First-principles data

| Crystal | System | Theory | Remark | Result |
|---|---|---|---|---|
| amorphous InGaZnO4 (cooled at 3 K/ps) | O atom (bonded to 3 In and 1 Ga; 3.33 Å from the defect) at interstitial H (charge +1; as a hydroxyl; nearest metals Ga at 2.5 Å, Ga at 2.5 Å, In at 2.7 Å, In at 2.7 Å and In at 3.0 Å) | LAK on r2SCAN geometries | such values missed their lab check; a learned potential made the glass | C_Q (e²qQ/h) of ¹⁷O 1.18 MHz |
| amorphous oxide with a metal composition of In:Ga:Zn = 1:3:2 | O atom (bonded to 2 Ga and 1 Zn; 3.71 Å from the defect) at interstitial H (charge -1; as a hydroxyl; nearest metals Ga at 2.4 Å, Zn at 2.6 Å, In at 3.0 Å, Ga at 3.1 Å and Zn at 3.3 Å) | HSE06 on r2SCAN geometries | such values missed their lab check; a learned potential made the glass; metals trap two of the electrons, and in HSE06 such forms are almost never as stable as charge +1; includes a lasting rearrangement of the glass | C_Q (e²qQ/h) of ¹⁷O 4.70 MHz |
| amorphous indium-zinc oxide (1:3 In:Zn) | O atom (bonded to 2 In and 2 Zn; to 2 In and 1 Zn without the defect; 3.46 Å from the defect) at an O vacancy holding one H (charge +1; as H on metal; the missing O was bonded to 2 In and 2 Zn; nearest metals Zn at 1.8 Å, In at 2.2 Å, In at 2.4 Å, Zn at 2.6 Å and Zn at 3.0 Å) | r2SCAN meta-GGA | such values missed their lab check; a learned potential made the glass; the sign means little, as η is near 1 | C_Q (e²qQ/h) of ¹⁷O -3.02 MHz; electric-field-gradient (EFG) asymmetry η 0.99 |
| amorphous gallium-zinc oxide (1:2 Ga:Zn) | O atom (bonded to 4 Zn at 1.93 to 1.98 Å), no defects, quench #1 | r2SCAN with semicore states | such values missed their lab check; a learned potential made the glass | C_Q (e²qQ/h) of ¹⁷O 3.05 MHz |
| amorphous In-Ga-Zn oxide (In:Ga:Zn = 2:1:1) | O atom (bonded to 1 In, 1 Ga and 2 Zn at 1.88 to 2.48 Å), defect-free, quenched sample 1 | HSE06 on r2SCAN geometries | such values missed their lab check; a learned potential made the glass | C_Q (e²qQ/h) of ¹⁷O 4.54 MHz |
| amorphous In-Ga-Zn oxide (In:Ga:Zn = 1:3:6) | O atom (bonded to 1 Ga and 3 Zn; 3.24 Å from the defect) at interstitial H (charge +1; as a hydroxyl; nearest metals Zn at 2.4 Å, Zn at 2.5 Å, Zn at 2.7 Å, Ga at 2.9 Å and In at 2.9 Å) | HSE06 on r2SCAN geometries | such values missed their lab check; a learned potential made the glass; the sign means little, as η is near 1 | C_Q (e²qQ/h) of ¹⁷O 3.73 MHz |
| In2O3 in the amorphous state | O atom (bonded to 4 In; 3.26 Å from the defect) at an O vacancy holding two H (charge +2; as one H on metal and a hydroxyl; the missing O was bonded to 4 In; nearest metals In at 1.9 Å, In at 2.2 Å, In at 2.3 Å, In at 2.5 Å and In at 3.7 Å) | r2SCAN meta-GGA | such values missed their lab check; a learned potential made the glass | C_Q (e²qQ/h) of ¹⁷O -2.79 MHz; electric-field-gradient (EFG) asymmetry η 0.83 |
| amorphous oxide with a metal composition of In:Ga:Zn = 2:1:2 | O atom (bonded to 1 In, 2 Ga and 1 Zn; 3.33 Å from the defect) at an O vacancy holding one H (charge -1; as H on metal; the missing O was bonded to 2 In, 1 Ga and 1 Zn; nearest metals Zn at 1.9 Å, In at 2.0 Å, In at 2.5 Å, Ga at 2.6 Å and Zn at 3.2 Å) | LAK on r2SCAN geometries | such values missed their lab check; a learned potential made the glass; metals trap two of the electrons, and in HSE06 such forms are almost never as stable as charge +1 | C_Q (e²qQ/h) of ¹⁷O -3.40 MHz |